DFT results

[SCAN+rVV10] triclinic Al2SnSi3O11 (P1, no. 1) (remark: doubtful: the cell and its end members may not have kept one structure): formation energy referenced to the P-1 phases of Al2Si4O11 and Al2Sn4O11 = 78.76 meV atom⁻¹